Computed values

clean (100)-oriented TiN surface, reaction [C4H7O2]* + Ru(EtCp)2 → EtCp* + [C4H7O2]Ru(EtCp)* (Ru(EtCp)2 = bis(ethylcyclopentadienyl)ruthenium) at a full inhibitor layer of butanoic acid (bound by nPrCOOH → C4H7O2* + ½ H2; 5.6 per nm²), less one molecule per cell,, 1.78 nm² slab cell, gas phase at 10 Pa by transition-state theory on r²SCAN+rVV10 (remark: not checked against measurements; a lower path may exist; from a constrained structure, not a true saddle; the final products' energy is unknown; with estimated vibrations) => log10(r_net / s⁻¹) per site at 150 °C, competing reactions neglected -59.4, log10(r_net / s⁻¹) per site at 250 °C, competing reactions neglected -48.2, log10(r_net / s⁻¹) per site at 350 °C, competing reactions neglected -40.6
β-Si3N4(0001) with 6.0 OH/nm² and 6.0 NH/nm², bis(ethylbenzene)molybdenum adsorbed, cell footprint 1.50 nm² by ωB97M-V//r²SCAN+rVV10 (remark: not checked against measurements; the slab has a lower form) => non-dissociative adsorption energy (negative if bound) -1.03 eV